Calculated properties

ZrSiO4 (space group I41/amd), S on O's site
functional: r2SCAN meta-GGA
remark: this charge state isn't settled
Q_Bader(S), q = -2: -1.11 e